First-principles data

crystal	space group	case	theory	result
MgAc2O4	I4/mmm	(100) facet, t_film = 3.9 Å	HISS	ionisation energy 5.41 eV
Y2ZnIn	P4/mmm	(110) surface, 7.6 Å film	r2SCAN+SOC	surface energy γ 1.07 J/m^2
ScMnRh2	Fm-3m	(110) facet, t_film = 6.5 Å	HSE06 hybrid DFT	DOS within ~0.2 eV of EF 0.382 states/eV per atom; spin polarization near EF -15.47 %; maximum site-projected spin moment 4.426 μ_B
Pt2Pd	I4/mmm	-	DFT (PBEsol)	DOS within ~0.4 eV of EF 1.552 states/eV per atom